We ran DFT (r2SCAN) on a (10-1)-oriented PaTa₂B₃O₁₂ surface [P-1, triclinic] and found that its valence band maximum below the vacuum level is 7.3 eV.
We ran r2SCAN+U on a (100)-oriented BiCuO₂ surface [Pbca, orthorhombic] and found that its valence band maximum below the vacuum level is 4.3 eV.
We ran DFT (r2SCAN) on a (100)-oriented ordered Sr₂MgW₀.₆Mo₀.₄O₆ surface [I4/m, tetragonal] and found that its valence band maximum below the vacuum level is 5.9 eV.
When the (01-12) surface of CuAl3O2N2 [P-3m1] is calculated with r2SCAN+rVV10, the valence band maximum below the vacuum level is 4.6 eV.
We ran DFT (r2SCAN) on the (10-14) surface of CoSc(BO3)2 [R-3] (no spin) and found that its valence band maximum below the vacuum level is 6.5 eV.
When a (010)-oriented CsVN₂ surface [C2/c, monoclinic] is calculated with DFT (r2SCAN), the valence band maximum below the vacuum level is 3.5 eV.
We ran DFT (r2SCAN) on a (110)-oriented Y₃Al₃Cr₂O₁₂ surface [Ia-3d, cubic] and found that its valence band maximum below the vacuum level is 4.8 eV.
We ran DFT (r2SCAN) on a (10-2)-oriented Bi₂Si₂O₇ surface [P2₁/c, monoclinic] and found that its valence band maximum below the vacuum level is 5.8 eV.
We ran r2SCAN+rVV10 on a (001)-oriented CaSb₂S₄ surface [C2/m, monoclinic] and found that its valence band maximum below the vacuum level is 5.7 eV.
We ran r2SCAN+rVV10 on the (10-11) surface of BaCa2P2 [P-3m1] and found that its valence band maximum below the vacuum level is 3.4 eV.
When a (10-12)-oriented CrHfAsO₆ surface [P-31c, trigonal] is calculated with r2SCAN+U, the valence band maximum below the vacuum level is 6.1 eV.
We ran DFT (r2SCAN) on a (001)-oriented CoFe₂S₃ surface [Pmmn, orthorhombic] and found that its valence band maximum below the vacuum level is 5.4 eV.
When a (0001)-oriented Tl₂S surface [P-3m1, trigonal] is calculated with r2SCAN+rVV10, the valence band maximum below the vacuum level is 3.7 eV.
When the (100) surface of Ge4MoO11 [P-1] is calculated with DFT-PBEsol, the valence band maximum below the vacuum level is 7.7 eV.
When a (010)-oriented RuAsSe surface [Pc, monoclinic] is calculated with r2SCAN+rVV10, the valence band maximum below the vacuum level is 5.3 eV.
When a (100)-oriented zircon ThGeO₄ surface is calculated with DFT (r2SCAN), the valence band maximum below the vacuum level is 7.3 eV.
We ran DFT (r2SCAN) on a (100)-oriented Cd₂Sn₃O₈ surface [C2/m, monoclinic] and found that its valence band maximum below the vacuum level is 6.5 eV.
When a (010)-oriented BeB₂CN₄ surface [Pmn2₁, orthorhombic] is calculated with DFT (r2SCAN), the valence band maximum below the vacuum level is 6.0 eV.
We ran r2SCAN+rVV10 on the (010) surface of SiO(SeO3) [Pna21] and found that its valence band maximum below the vacuum level is 7.8 eV.
When a (001)-oriented GeAs₂Te₄ surface [C2/m, monoclinic] is calculated with r2SCAN+rVV10, the valence band maximum below the vacuum level is 4.5 eV.
We ran r2SCAN+rVV10 on a (0001)-oriented SiCH₃ surface [P-3, trigonal] and found that its valence band maximum below the vacuum level is 4.1 eV.
We ran r2SCAN+rVV10 on the (010) surface of Al9Sb7Te3 [Cm] and found that its valence band maximum below the vacuum level is 4.7 eV.
We ran r2SCAN+rVV10 on a (001)-oriented alpha-HgI₂ surface and found that its valence band maximum below the vacuum level is 6.3 eV.
When a (110)-oriented SeO₂ surface [Pna2₁, orthorhombic] is calculated with r2SCAN+rVV10, the valence band maximum below the vacuum level is 7.3 eV.
We ran DFT (r2SCAN) on a (001)-oriented KScSi surface [P4/nmm, tetragonal] and found that its valence band maximum below the vacuum level is 2.0 eV.
We ran DFT (r2SCAN) on a (0001)-oriented ScAs surface [P6₃/mmc, hexagonal] and found that its valence band maximum below the vacuum level is 4.7 eV.
We ran DFT (r2SCAN) on a (100)-oriented RuAsTe surface [P2₁/c, monoclinic] and found that its valence band maximum below the vacuum level is 5.2 eV.
When a (001)-oriented Be₂Ge₅N₈ surface [Pnma, orthorhombic] is calculated with DFT (r2SCAN), the valence band maximum below the vacuum level is 5.8 eV.
When a (110)-oriented CaSn₄Te₅ surface [I4/mmm, tetragonal] is calculated with r2SCAN+rVV10, the valence band maximum below the vacuum level is 4.4 eV.
We ran r2SCAN+rVV10 on the (11-20) surface of NaSnN [R3m] and found that its valence band maximum below the vacuum level is 3.9 eV.
We ran DFT (r2SCAN) on a (101)-oriented OsTe₂ surface [Pnnm, orthorhombic] and found that its valence band maximum below the vacuum level is 4.8 eV.
We ran DFT (r2SCAN) on a (010)-oriented La₃Ga₅O₁₂ surface [Pm, monoclinic] and found that its valence band maximum below the vacuum level is 5.4 eV.